Formula, Symmetry, Case, Functional, Remark, Isotropic ⁹¹Zr hyperfine coupling a [MHz]
monoclinic ZrO2, P21/c, "Ru on Zr's site, charge 0, spin 1, about C1 symmetry, nucleus: Zr with 7 O at 2.06 to 2.30 Å, 3.34 Å from the atom with the most spin", r2SCAN on HSE06 geometries, hardly checked against measurements for such a metal; the isotropic part is numerically unsure by about 3 MHz; the isotropic part lacks core polarization; in a test radical the isotropic part was over 25% off the all-electron value, -7.00
ordered Hf₀.₅Zr₀.₅O₂, No. 7, "Ga_Hf–F_O complex, polar orthorhombic phase, Hf and Zr in alternate (001) planes, charge -1, spin 1/2, on the O site with 2 Hf and 1 Zr at a mean 2.11 Å, about C1 symmetry, nucleus: Zr with 7 O at 2.01 to 2.30 Å, 3.45 Å from the atom with the most spin", hybrid DFT (HSE06), this charge is never the stable one; the isotropic part is numerically unsure by about 3 MHz; the isotropic part lacks core polarization, -2.79
monoclinic hafnium oxide, No. 14, "Oᵢ–Zr_Hf complex, charge -1, spin 1/2, about C1 symmetry, nucleus: Zr with 8 O at 2.06 to 2.38 Å, part of the defect, 2.35 Å from the atom with the most spin", DD-PBE0 on HSE06 geometries, this charge is never the stable one; the isotropic part is numerically unsure by about 3 MHz; the isotropic part lacks core polarization, 4.01